Calculated properties

- atomic H adsorbed on Si-terminated IrSi(011) (axes b < a < c) precovered with 5.1 Cl per nm², 1.57 nm² surface supercell: optB88-vdW//rev-vdW-DF2 (remark: the same calculation in rev-vdW-DF2 missed its lab check on clean surfaces) formation energy relative to H2(g) -0.45 eV, weakening of adsorption relative to the clean surface (positive if weaker) -0.16 eV
- monolayer MoS2, with one top S in 16 missing, reaction TiCl4 → TiCl3* + Cl* (dissociative adsorption), surface cell area 1.40 nm²: transition-state theory on r2SCAN+rVV10 (remark: this method missed its lab check on barriers; a spin crossing wasn't calculated; the saddle may be that of another motion) log10 k_ads→TS (k in s⁻¹) at 300 °C 3.9, log10 k_ads→TS (k in s⁻¹) at 400 °C 5.0
- NbC in Fm-3m, Y migration by the vacancy mechanism, on Nb's site, paired with a vacancy of Nb: RPBE on r2SCAN geometries (remark: not checked against measurements; the ideal crystal is unstable in this method; activation energies built on it missed their lab check) migration barrier in all three dimensions 4.69 eV, highest saddle-point energy for solute jumps, relative to the most stable solute–vacancy pair 4.09 eV
- reactant complex of the gas-phase protolysis CuI + CH3CH(CH3)OH → Cu(CH3CH(CH3)O) + HI, multiplicity: singlet: ωB97X-D3(BJ) hydrogen–iodine distance for the bond that the reaction forms 4.82 angstrom, H-I MBO (bond formed on reaction) 0.00
- gaseous Ge(SH)3, name: tris(sulfanyl)germanium: G0W0@ωB97X-D3(BJ)//ωB97X-D3(BJ) (remark: not checked against measurements) binding energy of occupied level 1 counted down from the HOMO, degenerate levels counted once 8.2 eV, binding energy of occupied level 2 counted down from the HOMO, degenerate levels counted once 9.9 eV, binding energy of occupied level 3 counted down from the HOMO, degenerate levels counted once 10.1 eV, binding energy of occupied level 4 counted down from the HOMO, degenerate levels counted once 10.5 eV, binding energy of occupied level 5 counted down from the HOMO, degenerate levels counted once 10.9 eV, binding energy of occupied level 6 counted down from the HOMO, degenerate levels counted once 11.5 eV
- zincblende GaP in F-43m, chromium-on-gallium substitution (CrGa), charge -2, spin 5/2, about Td symmetry, nucleus: P with 4 Ga at 2.35 to 2.37 Å, 5.97 Å from the atom with the most spin, mean of 12 alike: hybrid DFT (HSE06) atomic spin population (Voronoi partitioning) 0.011 electrons, s-projected spin magnetization within the atom's PAW sphere 0.003 electrons, p-projected spin magnetization within the atom's PAW sphere 0.004 electrons
- hydrogen interstitial near the heterointerface of an amorphous Y2O3 film on amorphous SiO2, on the a-Y2O3 side, 3.8 Å from interface 1, bonds: 1 O at charge +2, 3 Y at charge -1, Fermi level at the valence band maximum of a-Y2O3, chemical potential from H2 molecules: HISS (remark: one site in one model; includes a wider rearrangement of the stack; a charge may be bound only by the small cell; its depth differs with its charge; not checked against measurements) E_f (q = +2) -4.93 eV
- tetragonal W2N in I41/amd, Sn_i diffusion: DFT (r2SCAN) net Bader charge of the Sn atom in the transition state 0.07 e, m_Sn at the TS 0 μ_B, relaxation volume at the saddle point 33.3 Å^3, nearest tin-tungsten distance at the transition state 2.41 angstrom, nearest tin-nitrogen distance at the transition state 2.50 angstrom
- H_i defect in amorphous In-Ga-Zn oxide, cation ratio In:Ga:Zn = 3:1:1, EF at CBM, ½H2 as reference state, 168-atom structure no. 8: HSE06 (relaxed in HSE06) (remark: a learned potential made the glass; the activation energy is too high, to judge by measurements) E_form,min + E_mig (long-range), charge +1 -0.04 eV
- prereaction complex for the ligand exchange Mo(CH3)F5(g) + Al(CH3)3(g) → Mo(CH3)2F4(g) + Al(CH3)2F(g), multiplicity: singlet: ωB97X-D3(BJ) Mo–F distance (bond broken in the reaction) 1.95 angstrom, Mayer bond order of the Mo–F bond broken in the reaction 0.60, Al–C distance (bond broken in the reaction) 1.98 angstrom, Mayer bond order of the Al–C bond broken in the reaction 1.00, molybdenum–carbon distance for the bond that the reaction forms 3.48 angstrom, Mo-C MBO (bond formed on reaction) 0.07
- hydroxylated hexagonal La2O3(0001) at a coverage of 10.0 OH per nm², reaction O-H* + O-Ti(NMe2)3* → (O)2Ti(NMe2)2* + HNMe2 (later ligand exchange; following O-H* + Ti(NMe2)4 → O-Ti(NMe2)3* + HNMe2; the grafted Ti is bonded to one O and one OH of the surface), surface cell area 1.20 nm²: r2SCAN+rVV10 ZPVE correction to the activation barrier -0.10 eV
- amorphous In-Ga oxide (In:Ga = 3:1), O atom (bonded to 3 In and 1 Ga at 1.90 to 2.39 Å), defect-free, quenched sample 8: r2SCAN with semicore states (remark: such values missed their lab check; a learned potential made the glass) C_Q (e²qQ/h) of ¹⁷O 2.43 MHz